Calculated properties

Crystal, Theory, RA [fΩ m²]
a Σ19(116) grain boundary in Mo with S in hole 1 and O in hole 2 and N for its tight atom, "r2SCAN (on a learned potential's structure, lead ang: 30, mesh ang: 28, transmission mesh ang: 130)", 1.387
"Mo Σ5(310) GB + 2 O_i (sites 1, 3) + C_Mo (tight site)", "r2SCAN (on a learned potential's structure)", 2.274